Simulation summary

At the GGA-PBEsol level, LaYTa2O8 (space group P2, monoclinic) shows an avg. distance from Y to its 8 NNs of 2.389 Å and an avg. distance from La to its 8 NNs of 2.461 Å.